Calculated properties

| Compound | Space group | System | Method | Remark | Result |
|---|---|---|---|---|---|
| Ba₄Lu₂O₄(O₂)₃ | P1̄ | - | HSE06 hybrid DFT | - | calculated smallest valence-to-conduction band separation at the same k-point 4.80 eV; density ρ 6.45 g/cm^3 |
| Ge₃SiTe₅ | P2₁/c | - | r²SCAN+rVV10 | - | density ρ 5.34 g/cm^3; decomposition energy ΔEd (compound minus competing phases) 15 meV atom⁻¹; E_coh 3.34 eV per atom |
| GaSnSbSe₅ | P3m1 | - | r²SCAN+rVV10 | - | total magnetic moment per atom 0.00 μ_B/atom |
| Ca₁₃La₃O₁₄ | P4mm | - | r2SCAN meta-GGA | the magnetic order is undecided | total magnetic moment per atom 0.00 μ_B/atom |
| MoSi2O6 | C2/m | - | r²SCAN+rVV10 | - | maximum atomic magnetic moment μ_max 0.45 Bohr magnetons; μ0M 0.00 T; energetic preference for ferromagnetism over the lowest-lying alternative ordering -3 meV per magnetic atom |
| Zn₂InCrS₅ | P6₃/mmc | - | r²SCAN+rVV10 | the magnetic order is undecided | maximum atomic magnetic moment μ_max 2.71 Bohr magnetons; μ0M 0.19 T; modulus of the electron spin polarization P(EF) 100 %; energetic preference for ferromagnetism over the lowest-lying alternative ordering 0.0 meV per magnetic atom |
| Re4Tc5Ge | Amm2 | - | r2SCAN meta-GGA | - | V/N 14.4 Å³ per atom |
| scheelite-type LuVO4 | I41/a | (001) surface | r2SCAN meta-GGA | - | surface energy γ 0.86 J m⁻² |
| BiAuO(SO₄) | P1̄ | - | r²SCAN+rVV10 | - | total magnetic moment per atom 0.00 μ_B/atom |
| NiRh₂Pd₂CdZn₄ | P4/mmm | - | r2SCAN meta-GGA | - | E_f -0.45 eV per atom |
| Ni3MnFeGaO8 | R3m | - | r²SCAN+U | - | V/N 10.1 Å³ per atom |
| LaCuSiTe₄ | Pnn2 | - | r²SCAN+rVV10 | - | V/N 30.4 Å³ per atom |